{"compound": "a-HfO2 (6.7 OH/nm²)", "system": "reaction O-[C3H9Si]* + Hf(OiPr)4 → O-Hf(OiPr)3* + [C3H9Si]OiPr (Hf(OiPr)4 = tetraisopropoxohafnium) at a full inhibitor layer of (dimethylamino)trimethylsilane (bound by SiMe3(NMe2) + H* → SiC3H9* + C2H7N; 2.5 per nm²), 1.19 nm² cell", "method": "ωB97M-V//r²SCAN+rVV10", "remark": "not checked against measurements; crowded by its periodic images; one patch of a glass that a learned potential made", "activation barrier (from the adsorbed state) [eV]": 1.09}
{"compound": "clean copper (111) surface", "system": "reaction [C4H9S]* + SiH2(NEt2)2 → NEt2* + [C4H9S]SiH2(NEt2) (SiH2(NEt2)2 = bis(diethylamino)silane) at a full inhibitor layer of butanethiol (bound by BuSH → C4H9S* + ½ H2; 6.1 per nm²), 1.48 nm² cell, gas at 10 Pa", "method": "transition-state theory on rev-vdW-DF2//r²SCAN+rVV10", "remark": "not checked against measurements; a surface atom is drawn up, over an unknown barrier; from a constrained structure, not a true saddle; with estimated vibrations", "log10 of the rate constant of the reaction from the adsorbed state in s⁻¹ (250 °C)": -18.1}
{"compound": "TiN (100), bare", "system": "Mo(CO)6 adsorbed on a full inhibitor layer of trimethoxy(phenyl)silane (bound by SiPh(OMe)3 → SiC8H11O2* + CH3O*; 1.1 per nm²), less one molecule per cell,, 1.78 nm² cell, gas at 10 Pa", "method": "transition-state theory on rev-vdW-DF2//r²SCAN+rVV10", "remark": "not checked against measurements; its electronic state is in doubt; with estimated vibrations", "log10 of the equilibrium fractional coverage by the intact molecule, ignoring reactions (250 °C)": -0.9}
{"compound": "clean ruthenium (0001) surface", "system": "reaction HfCp2Me2 → C12H15Hf* + H* (by C-H scission; HfCp2Me2 = bis(cyclopentadienyl)dimethylhafnium) at a full inhibitor layer of acetic acid (bound by AcOH → C2H3O2* + ½ H2; 7.6 per nm²), 1.57 nm² cell", "method": "optB88-vdW//r²SCAN+rVV10", "remark": "not checked against measurements; a surface atom is drawn up, over an unknown barrier; from a constrained structure, not a true saddle; the inhibitors move aside, over an unknown barrier", "transition-state energy (relative to the separated reactants) [eV]": 5.22, "activation barrier (from the adsorbed state) [eV]": 5.84, "shift of the transition-state energy by the inhibitor (inhibited less uninhibited surface, each at its best site) [eV]": 6.19}
{"compound": "α-cristobalite SiO2(101) surface with a single-silanol density of 4.9 nm⁻²", "system": "reaction O-H* + Hf(NEtMe)4 → O-Hf(NEtMe)3* + HNEtMe (Hf(NEtMe)4 = tetrakis(ethylmethylamido)hafnium), 1.63 nm² cell, gas at 10 Pa", "method": "transition-state theory on rev-vdW-DF2//r²SCAN+rVV10", "remark": "this method missed its lab check on sticking probabilities; an upper limit; no saddle was found", "log10 of the reaction probability per collision (250 °C)": 0.0}
{"compound": "silicon (100)-(2×1) surface in which every dimer carries one NH2 group and one hydrogen atom (NH2 always on the same side of the row)", "system": "reaction N-H* + Hf(NEtMe)4 → N-Hf(NEtMe)3* + HNEtMe (Hf(NEtMe)4 = tetrakis(ethylmethylamido)hafnium), 1.18 nm² cell", "method": "r²SCAN+rVV10", "length of the new Hf-N bond in the product [Å]": 2.04}
{"compound": "bare W(110)", "system": "reaction [C2H3O2]* + WF6 → F* + [C2H3O2]WF5* at a full inhibitor layer of acetic acid (bound by AcOH → C2H3O2* + ½ H2; 7.4 per nm²), less one molecule per cell,, 1.48 nm² cell, gas at 10 Pa", "method": "transition-state theory on rev-vdW-DF2//r²SCAN+rVV10", "remark": "not checked against measurements; a higher saddle may lie on the way; an unconfirmed saddle; the adsorbed precursor is ionized, so this holds only at about one per cell; with estimated vibrations", "Arrhenius activation energy of the reaction from the adsorbed state (400 °C) [eV]": 3.04, "log10 of the rate constant of the reaction from the adsorbed state in s⁻¹ (400 °C)": -11.7, "log10 of the forward rate per site in s⁻¹, ignoring the reverse reaction (400 °C)": -16.8}
{"compound": "clean molybdenum (110) surface", "system": "reaction Ta(NtBu)(NMe2)3 → Ta(NtBu)(NMe2)2* + NMe2* (Ta(NtBu)(NMe2)3 = (tert-butylimido)tris(dimethylamido)tantalum) at a full inhibitor layer of aniline (bound by aniline → C6H6N* + ½ H2; 2.6 per nm²), 1.54 nm² cell", "method": "optB88-vdW//r²SCAN+rVV10", "remark": "not checked against measurements; from a constrained structure, not a true saddle", "transition-state energy (relative to the separated reactants) [eV]": 2.55, "activation barrier (from the adsorbed state) [eV]": 3.67, "shift of the transition-state energy by the inhibitor (inhibited less uninhibited surface, each at its best site) [eV]": 6.00}
{"compound": "TiC (100), bare", "system": "Mo(CO)6 adsorbed, 1.21 nm² cell", "method": "RPBE//r²SCAN+rVV10", "remark": "not checked against measurements", "molecular adsorption energy (negative if bound) [eV]": 0.90}
{"compound": "disordered RuO2 layer on Ru(0001), with 3.8 OH per nm² (a model of ruthenium's native oxide)", "system": "reaction Ru(EtCp)2 → C14H17Ru* + H* (by C-H scission, and then H2O leaves to the gas; Ru(EtCp)2 = bis(ethylcyclopentadienyl)ruthenium) at a full inhibitor layer of pyridine (bound by pyridine → pyridine*; 1.9 per nm²), less one molecule per cell,, 1.57 nm² cell, gas at 10 Pa", "method": "transition-state theory on rev-vdW-DF2//r²SCAN+rVV10", "remark": "not checked against measurements; a higher saddle may lie on the way; an unconfirmed saddle; its electronic state is in doubt; one patch of a glass that a learned potential made; with estimated vibrations", "Arrhenius activation energy of the reaction from the adsorbed state (250 °C) [eV]": 1.24, "log10 of the rate constant of the reaction from the adsorbed state in s⁻¹ (250 °C)": 1.6, "log10 of the reverse rate constant in s⁻¹ (250 °C)": 8.7, "log10 of the reaction probability per collision (250 °C)": -8.3}
{"compound": "amorphous Si3N4 film surface with NH2 and NH site densities of 4.3 and 4.3 nm⁻², respectively", "system": "tetrakis(dimethylamido)hafnium adsorbed on a full inhibitor layer of octylphosphonic acid (bound by OctPO3H2 + NH2* → PC8H18O3* + NH3; 4.3 per nm²), less one molecule per cell,, 1.16 nm² cell, gas at 10 Pa", "method": "transition-state theory on ωB97M-V//r²SCAN+rVV10", "remark": "not checked against measurements; one patch of a glass that a learned potential made; the reference layer relaxed to a lower form; the slab has a lower form; with estimated vibrations", "log10 of the equilibrium fractional coverage by the intact molecule, ignoring reactions (250 °C)": -8.8}
{"compound": "Si(100)-(2×1), with one NH2 and one H on each dimer, and every NH2 on the same side of the row versus amorphous SiO2 with 4.1 OH per nm²", "system": "initial uptake of Mo(CO)6 with no inhibitor, precursor at 10 Pa", "method": "transition-state theory on rev-vdW-DF2//r²SCAN+rVV10 (no better than guessing on published processes)", "remark": "this method missed its lab check on sticking probabilities; first steps on ideal surfaces, not a film's selectivity; one patch of a glass that a learned potential made; the slab has a lower form; this approach missed its lab check on selectivity", "log10 of the uptake rate on nitrided Si over that on SiO2 (150 °C)": -4.2, "log10 of the uptake rate on nitrided Si over that on SiO2 (250 °C)": -3.3, "log10 of the uptake rate on nitrided Si over that on SiO2 (350 °C)": -2.7}
{"compound": "a-TiO2 (4.1 OH/nm²)", "system": "reaction O-H* + TiCl4 → O-TiCl3* + HCl at a full inhibitor layer of acetylacetone (enol) (bound by Hacac + OH* → C5H7O2* + H2O; 2.0 per nm²), less one molecule per cell,, 1.46 nm² cell", "method": "HSE06-D3(BJ)//r²SCAN+rVV10", "remark": "not checked against measurements; one patch of a glass that a learned potential made", "transition-state energy (relative to the separated reactants) [eV]": -0.63, "activation barrier (from the adsorbed state) [eV]": 0.58, "shift of the transition-state energy by the inhibitor (inhibited less uninhibited surface, each at its best site) [eV]": 0.66, "reaction energy (from the separated reactants to the adsorbed products) [eV]": -1.13, "reaction energy (from the separated reactants to the separated products) [eV]": -0.73}
{"compound": "H-terminated Ge(100)-(2×1), one H per surface dimer atom", "system": "reaction Ge-H* + Si2H6 → Ge-SiH2(SiH3)* + H2, 1.28 nm² cell, gas at 10 Pa", "method": "transition-state theory on ωB97M-V//r²SCAN+rVV10", "remark": "r2SCAN+rVV10 missed its lab check on sticking probabilities; other bonds change too", "log10 of the net rate per site in s⁻¹, ignoring competing reactions (150 °C)": -20.2, "log10 of the net rate per site in s⁻¹, ignoring competing reactions (250 °C)": -16.0, "log10 of the net rate per site in s⁻¹, ignoring competing reactions (350 °C)": -13.1, "log10 of the net rate per site in s⁻¹, ignoring competing reactions (450 °C)": -11.0}
{"compound": "native oxide of tungsten, modeled as amorphous WO3 with 4.1 OH per nm²", "system": "reaction C5H13O2Si* + H2 → C5H14O2Si + H* at a full inhibitor layer of trimethoxy(propyl)silane (bound by Si(nPr)(OMe)3 + H* → SiC5H13O2* + CH4O; 2.0 per nm²), 1.46 nm² cell", "method": "ωB97M-V//r²SCAN+rVV10", "remark": "r2SCAN+rVV10 missed its lab check on layers' densities and losses; one patch of a glass that a learned potential made; the saddle covers only part of the step", "activation barrier (from the adsorbed state) [eV]": 2.67, "transition-state energy (relative to the separated reactants) [eV]": 2.59}
{"compound": "hydroxylated monoclinic ZrO2(-111), with 4.5 bridging OH per nm², carrying the product of O-H* + MoOF4 → O-MoOF3* + HF", "system": "reaction MoOF3* + H2 → MoHF3(OH)*, 1.33 nm² cell", "method": "ωB97M-V//r²SCAN+rVV10", "remark": "not checked against measurements", "transition-state energy (relative to the separated reactants) [eV]": 1.37, "reaction energy (from the separated reactants to the adsorbed products) [eV]": -0.10}